Simulation summary

formula & symmetry & case & theory & remark & result \\
\hline
Ti$_{2}$TaBa$_{3}$O$_{9}$ & P$\bar{3}$m1 & - & SCAN & - & computed band gap 0.00 eV \\
Br & Cmce & - & MVS & - & computed band gap 1.52 eV \\
La4RhAg3 & Pmm2 & - & DFT-PBEsol & without LO-TO splitting & highest Γ-point phonon frequency 138 cm^-1 \\
LuBaP$_{2}$O$_{8}$ & P$\bar{3}$m1 & under 2 GPa pressure & HSE12s+SOC & - & electronic density of states near the Fermi level (within about 0.4 eV) 0.587 states/eV per atom \\
Ag$_{3}$Ni$_{5}$ & Pmm2 & - & DFT (r2SCAN) & - & electronic density of states near the Fermi level (within about 0.2 eV) 0.868 states/eV per atom; spin polarization near E$_{F}$ -60.69 %; largest local magnetic moment (spin contribution) 0.735 μB \\
SnHf$_{3}$ & P6$_{3}$/mmc & - & DFT-PBEsol & doubtful: the cell is unstable against strain in DFT & C11 133.9 GPa; C12 150.0 GPa; C13 76.64 GPa; C33 219.1 GPa; C44 44.07 GPa \\
rhombohedral graphite (carbon) & - & under uniaxial strain of -1.5% in the [11$\bar{2}$0] direction & rev-vdW-DF2 & - & E$_{strain}$ 6.524 meV per atom; uniaxial stress (tension positive) -15.93 GPa \\
GaAlNp & P6/mmm & +3.6% equibiaxial strain in (0001) & DFT-PBEsol & - & length of lattice vector a 4.909 Å; unit-cell edge length c 10.85 Å; crystal density 9.794 g/cm^3; average nearest-neighbor distance 2.691 Å; shortest Np–X distance (X in the first shell) 2.646 Å; largest Np–ligand distance in the first coordination shell 3.162 Å \\
NiTiSi$_{4}$ & F222 & - & DFT-PBEsol & - & electronic density of states near the Fermi level (within about 0.2 eV) 0.590 states/eV per atom \\
TiW2 & P63/mmc & - & hybrid DFT (HSE06) & - & V/N 17.1 Å^3/atom \\
monoclinic aluminum orthoniobate & - & uniaxial ε_[010] = +1.6%, ε$_{⊥}$ = 0 & PBE0@PBE & - & computed minimum direct energy gap 6.439 eV \\
Ba5SnS6 & C2/m & +3% biaxial strain in the (100) plane & Hartree-Fock & - & computed minimum direct energy gap 8.273 eV \\
HgV$_{8}$ & I4/mmm & - & PET-MAD-S 1.6 (machine-learned potential) & - & lowest zone-centre optic mode frequency (negative when imaginary) 92.76 cm^-1 \\
PbNi$_{5}$Ge & P4/mmm & - & DFT (LDA) & - & electronic density of states near the Fermi level (within about 0.2 eV) 0.231 states/eV per atom \\
MgMnSe2 & P4/mmm & at 5 GPa & DFT (LDA) & not the ground state & electronic density of states near the Fermi level (within about 0.4 eV) 0.468 states/eV per atom; spin polarization near E$_{F}$ -30.54 %; largest local magnetic moment (spin contribution) 3.710 μB; MCA energy (positive for easy-axis anisotropy) -0.015 meV per atom; magnetocrystalline anisotropy energy density (positive for an easy axis) -0.138 MJ/m³; orbital magnetic moment of the most magnetic element 0.033 μB \\
Al7P2As3Sb2 & Cm & - & DFT-PBEsol & - & enthalpy of formation -0.35 eV atom⁻¹ \\
D022 NbPd3 & I4/mmm & -1.5% biaxial strain in the (110) plane & DFT (r2SCAN) & - & strain along the (110) plane normal 1.332 % \\
Ni$_{2}$Ir$_{2}$Ru$_{3}$ & R$\bar{3}$m & +1% equibiaxial strain in (10$\bar{1}$0) & MACE-MPA-0 (machine-learned potential) & - & E$_{strain}$ 4.180 meV per atom; average in-plane stress (σ$_{xx}$ + σ$_{yy}$)/2 (tensile > 0) 4.909 GPa \\
PbSnCd$_{2}$PAs$_{3}$ & P1 & +2% equibiaxial strain in (001) & DFT (r2SCAN) & - & E$_{strain}$ 4.378 meV per atom; average in-plane stress (σ$_{xx}$ + σ$_{yy}$)/2 (tensile > 0) 1.262 GPa \\
α-oxygen (O) & - & under 1.5 GPa pressure & DFT (LDA) & - & m$_{e}$* 2.03 mₑ \\
C10H8N2O2Te & P-1 & - & rVV10 & - & V/N 10.5 Å^3/atom \\
Ni2PSb2Cl & P21 & - & DFT (r2SCAN) & - & crystal density 6.532 g/cm^3; average nearest-neighbor distance 2.372 Å; length of lattice vector a 6.074 Å; unit-cell parameter b 5.899 Å; unit-cell edge length c 6.119 Å; conventional unit cell angle β 97.66 ° \\
Ga$_{2}$In$_{4}$Se$_{5}$S & P3m1 & under 8 GPa pressure & GLLB-SC & - & harmonic average of the effective mass of holes over crystal directions 0.288 mₑ \\
CH3Cl & Cmc21 & at 4.5 GPa & r2SCAN+D3(BJ) & - & computed band gap 5.92 eV \\